Compound  Space group  System  Functional  Result
K2SeI4  I4/mmm  -  HSE06  lowest optical-branch frequency at the BZ center (negative for an imaginary mode) 25.85 cm^-1
AgCuBa2Ge6  Amm2, No. 38  -  PBEsol  lowest optical-branch frequency at the BZ center (negative for an imaginary mode) 74.29 cm^-1
CuAuAgSbS4  P222, No. 16  -  r2SCAN  lowest optical-branch frequency at the BZ center (negative for an imaginary mode) -56.26 cm^-1
antifluorite dimagnesium carbide  -  (110) biaxial strain, ε = +1.5%  LDA  lowest optical-branch frequency at the BZ center (negative for an imaginary mode) 361.9 cm^-1; one-third of the trace of the high-frequency dielectric tensor 8.613; isotropically averaged refractive index n(λ → ∞) 2.935